1. zinc-blende gallium arsenide (No. 216), W on the Ga site, charge 0, spin 1/2, about D2d symmetry, nucleus: As with 1 W at 2.45 Å and 3 Ga at 2.47 Å, 2.45 Å from the atom with the most spin, mean of 4 alike: DD-PBE0 on HSE06 geometries (remark: the ground state is unsure) eQV_zz/h at the ⁷⁵As nucleus -71.2 MHz, site spin magnetisation (Voronoi-cell integration) 0.006 electrons